Simulation summary

TiN(001)/HfO2(010)/TiN(001) heterostructure with HfO2 in the monoclinic phase, F on O's site (4.4 Å into the monoclinic HfO2(010) from the electrode's outer plane; nearest its centre are F at 0.0 Å, Hf at 2.2 Å and Hf at 2.2 Å) in a stack
functional: PBEsol on r2SCAN geometries
remark: atoms' shifts narrowly missed their lab check; one small model of the interface; the stack has a lower, rebuilt form; includes a wider rearrangement of the stack
O 1s ΔBE due to the defect (initial state, single atom, r = 3.6 Å from the defect centre): -0.41 eV
defect-induced O 1s XPS binding energy shift in the initial-state approximation for the one atom of the lower-valued of 2 types located 3.7 Å from the center of the defect: -0.79 eV
defect-induced O 1s core-level binding energy shift (initial-state approximation, single atom at 3.7 Å from the defect centre, higher-valued of 2 groups there): -0.02 eV
O 1s ΔBE due to the defect (initial state, single atom, r = 3.8 Å from the defect centre): -0.18 eV

all-amorphous Al2O3-on-InGaZn4O7 stack, O vacancy with added 2 H (charge +2; 0.1 Å into the amorphous Al2O3 from the interface; nearest its centre are H at 0.9 Å, H at 1.3 Å and Zn at 2.0 Å) in a stack
functional: PBEsol on HSE06 geometries
remark: atoms' shifts narrowly missed their lab check; one small model of the interface; includes a wider rearrangement of the stack; atoms move off their sites
average initial-state O 1s BE shift due to the defect for 2 atoms 3.2 Å from its center: 0.33 eV
average initial-state O 1s BE shift due to the defect for 2 atoms 3.4 Å from its center: 0.24 eV
Zn 2p ΔBE due to the defect (initial state, single atom, r = 3.5 Å from the defect centre): 0.27 eV
Al 2p ΔBE due to the defect (initial state, single atom, r = 3.5 Å from the defect centre): 0.41 eV
defect-induced O 1s XPS binding energy shift in the initial-state approximation for the one atom of the lower-valued of 2 types located 3.6 Å from the center of the defect: 0.18 eV
defect-induced O 1s core-level binding energy shift (initial-state approximation, single atom at 3.6 Å from the defect centre, higher-valued of 2 groups there): 0.60 eV

amorphous SiO2 on amorphous InGaZnO4 (model 2), O vacancy with added 2 F (charge 0; 2.0 Å into the amorphous InGaZnO4 from the interface; nearest its centre are F at 1.0 Å, F at 1.6 Å and In at 1.9 Å) in a stack
functional: PBEsol on HSE06 geometries
remark: atoms' shifts narrowly missed their lab check; one small model of the interface
O 1s ΔBE due to the defect (initial state, single atom, r = 3.4 Å from the defect centre): -0.02 eV
O 1s ΔBE due to the defect (initial state, single atom, r = 3.6 Å from the defect centre): -0.10 eV
O 1s ΔBE due to the defect (initial state, single atom, r = 3.7 Å from the defect centre): 0.07 eV
In 3d ΔBE due to the defect (initial state, single atom, r = 3.7 Å from the defect centre): 0.06 eV
O 1s ΔBE due to the defect (initial state, single atom, r = 4.0 Å from the defect centre): -0.37 eV
O 1s ΔBE due to the defect (initial state, single atom, r = 4.4 Å from the defect centre): 0.00 eV

Si(111)–SiO2 interface, O vacancy (charge 0; 5.1 Å into the amorphous SiO2 from the interface; nearest its centre are Si at 1.3 Å, Si at 1.4 Å and O at 2.3 Å) in a stack
functional: PBEsol on HSE06 geometries
remark: atoms' shifts narrowly missed their lab check; one small model of the interface
defect-induced O 1s core-level binding energy shift (initial-state approximation, single atom at 2.5 Å from the defect centre, higher-valued of 2 groups there): 0.04 eV
O 1s ΔBE due to the defect (initial state, single atom, r = 2.6 Å from the defect centre): -0.04 eV
O 1s ΔBE due to the defect (initial state, single atom, r = 2.7 Å from the defect centre): 0.22 eV
O 1s ΔBE due to the defect (initial state, single atom, r = 3.3 Å from the defect centre): 0.12 eV
Si 2p ΔBE due to the defect (initial state, single atom, r = 3.5 Å from the defect centre): 0.11 eV
average initial-state Si 2p BE shift due to the defect for 2 atoms 3.6 Å from its center: 0.10 eV